Within HISS, an N dangling bond (backed by two Si) with added F near the interface of Si₃N₄ on the polar faces of GaN (interface 2, GaN (0001̄) (N face)/amorphous Si₃N₄, d = 2.5 Å into the Si₃N₄) (remark: one site in one model; the site was built around H, so may be tight; a lower structure may be missing; the passivant doesn't stay bonded at the defect; the defect moves or rebonds away from this site; not checked against measurements) is found to have a binding energy Eb referenced to an isolated F atom, positive for a bound state, with the defect charge unchanged at +1 of 6.16 eV, a binding energy Eb referenced to an isolated F atom, positive for a bound state, with the defect charge unchanged at 0 of 5.71 eV, a binding energy relative to an isolated F atom (positive if bound) with the Fermi level at the valence band maximum of GaN of 7.13 eV, a binding energy with respect to free atomic fluorine for a mid-gap Fermi level in GaN (positive means favourable) of 6.16 eV and a fluorine binding energy referenced to the isolated atom in the n-type limit (Fermi energy at the CBM of GaN, positive if favorable) of 4.01 eV.
an O vacancy with added F near the interface of amorphous ZrO2 on amorphous Al2O3 (0.9 Å into the amorphous Al2O3 from interface 1) was studied in DFT-r2SCAN (remark: one site in one model; includes a wider rearrangement of the stack; not checked against measurements), where its binding energy Eb referenced to an isolated F atom, positive for a bound state, with the defect charge unchanged at +1 equals 7.18 eV, its binding energy Eb referenced to an isolated F atom, positive for a bound state, with the defect charge unchanged at 0 equals 6.31 eV and its Eb(F) at EF = EC of a-ZrO₂ (vs. free F atom, Eb > 0 means bound) equals 6.31 eV.
Within DFT-r2SCAN, a nitrogen dangling bond with three Ga neighbours plus an added F atom, near the interface of Si₃N₄ grown on the polar faces of Al₀.₂₅Ga₀.₇₅N (distance from interface 2 1.0 Å, within Al₀.₂₅Ga₀.₇₅N, (0001̄) N-face in contact with Si₃N₄) (remark: one site in one model; the site was built around H, so may be tight; a lower structure may be missing; a nearby site is lower; a lower state of another sort isn't counted; not checked against measurements) is found to have a binding energy Eb referenced to an isolated F atom, positive for a bound state, with the defect charge unchanged at 0 of 2.10 eV and a binding energy relative to an isolated F atom (positive if bound) with the Fermi level at the valence band maximum of Al₀.₂₅Ga₀.₇₅N of 2.10 eV.
(V_N + F) near the interface of polar-oriented GaN with overlying SiO₂ (distance from interface 1 3.9 Å, within GaN, (0001) Ga-face in contact with SiO₂) was studied in HISS (remark: one site in one model; not checked against measurements), where its binding energy Eb referenced to an isolated F atom, positive for a bound state, with the defect charge unchanged at +2 equals 6.48 eV, its binding energy Eb referenced to an isolated F atom, positive for a bound state, with the defect charge unchanged at +1 equals 4.13 eV, its binding energy Eb referenced to an isolated F atom, positive for a bound state, with the defect charge unchanged at 0 equals 4.81 eV, its binding energy relative to an isolated F atom (positive if bound) with the Fermi level at the valence band maximum of GaN equals 5.54 eV, its binding energy with respect to free atomic fluorine for a mid-gap Fermi level in GaN (positive means favourable) equals 5.32 eV and its fluorine binding energy referenced to the isolated atom in the n-type limit (Fermi energy at the CBM of GaN, positive if favorable) equals 4.15 eV.
Within HISS, an N vacancy plus F close to the interface between Al₂SiO₅ and the (0001) face of GaN (distance from interface 1 1.5 Å, within GaN, (0001) Ga-face in contact with Al₂SiO₅) (remark: one site in one model; its depth differs with its charge; not checked against measurements) is found to have a binding energy Eb referenced to an isolated F atom, positive for a bound state, with the defect charge unchanged at 0 of 5.36 eV and a fluorine binding energy referenced to the isolated atom in the n-type limit (Fermi energy at the CBM of GaN, positive if favorable) of 4.56 eV.
a Ge dangling bond (backed by three Ge) with added F near the interface of nitrided GeO2 on Ge(001) (0.9 Å into the Ge from interface 2) was studied in HISS (remark: one site in one model; the site was built around H, so may be tight; a lower structure may be missing; not checked against measurements), where its binding energy Eb referenced to an isolated F atom, positive for a bound state, with the defect charge unchanged at 0 equals 4.41 eV, its energy required to remove F as a free atom with EF at the top of the Ge valence band equals 4.41 eV, its F detachment energy to a free atom (electron chemical potential at Ge midgap, positive if bound) equals 4.26 eV and its BE relative to gas-phase atomic F (EC − EF = 0 in Ge, positive = favorable binding) equals 3.79 eV.
an O vacancy with added F near the interface of amorphous SiO2 on β-Ga2O3(-201) (1.0 Å into the β-Ga2O3 from interface 1) was studied in DFT-r2SCAN (remark: one site in one model; not checked against measurements), where its binding energy Eb referenced to an isolated F atom, positive for a bound state, with the defect charge unchanged at +1 equals 6.95 eV, its binding energy (positive if bound) relative to a free F atom (Fermi level at the VBM of β-Ga2O3) equals 3.92 eV, its binding energy (positive if bound) relative to a free F atom (Fermi level at mid-gap of β-Ga2O3) equals 5.43 eV and its binding energy (positive if bound) relative to a free F atom (Fermi level at the CBM of β-Ga2O3) equals 6.47 eV.
an N vacancy with added F near the interface of Si3N4 on Si(001) (0.3 Å into the amorphous Si3N4 from interface 1) was studied in HISS (remark: one site in one model; a nearby site is lower; a lower state of another sort isn't counted; the defect moves or rebonds away from this site; includes a wider rearrangement of the stack; not checked against measurements), where its binding energy Eb referenced to an isolated F atom, positive for a bound state, with the defect charge unchanged at +1 equals 7.57 eV and its energy required to remove F as a free atom with EF at the top of the Si valence band equals 8.15 eV.
Within HSE06+D3(BJ), the F-decorated V_S near the interface between amorphous SiO₂ and monolayer MoS₂ (d = 1.5 Å from interface 1 into ML MoS₂) (remark: one site in one model; a broken-symmetry spin state; not checked against measurements) is found to have a binding energy Eb referenced to an isolated F atom, positive for a bound state, with the defect charge unchanged at -1 of 3.79 eV and an Eb (>0 bound, free F atom reference) with EF at the CBM of ML MoS₂ of 3.79 eV.
Within DFT-HSE06, an O vacancy with added F near the Si₄O₅N₂/Si(001) interface (4.7 Å into the a-Si₄O₅N₂ from interface 1) (remark: one site in one model; the defect moves or rebonds away from this site; its rebonding leaves an atom further out short of a bond; not checked against measurements) is found to have a binding energy Eb referenced to an isolated F atom, positive for a bound state, with the defect charge unchanged at +1 of 5.91 eV and an energy required to remove F as a free atom with EF at the top of the Si valence band of 5.91 eV.